Computed values

Compound, Symmetry, Functional, Result
orthorhombic Y6Ru5Cu, "Immm, no. 71", r²SCAN, permittivity at 633 nm (ε1) -4.2; permittivity at 633 nm (ε2) 13
tetragonal MgNbN2, "I41/amd, no. 141", r²SCAN, bulk modulus 249 GPa
tetragonal V7Mo3Cr2, "I4/mmm, no. 139", r²SCAN, states at the Fermi level 0.97 per eV per atom
orthorhombic CuC5O2N2H3Br, "Pmc21, no. 26", HSE06, sizes of the largest moments within atomic spheres (Cu) 0.79 μB
monoclinic ZrGe2F8, "C2/m, no. 12", r2SCAN+rVV10, hole mass (along b) 2.1 m_e; hole mass (at 4° from the normal to the ab plane) 2.4 m_e; hole mass (at 4° from a) 3.0 m_e
ZrSn3F10, Cmcm, r2SCAN shifted to the HSE06 gap, refractive index at long wavelengths 1.79; electronic permittivity 3.21; refractive index at 589 nm 1.83; birefringence at long wavelengths 0.054; birefringence at 589 nm 0.056; Abbe number 30
tetragonal Ti4Ni15Zn, "P4/mmm, no. 123", r²SCAN, states at the Fermi level 0.25 per eV per atom
Fr2Pb2O3, I213, r2SCAN+rVV10, quadrupole coupling size (O) 6.23 MHz; highest NQR line (O) 1.87 MHz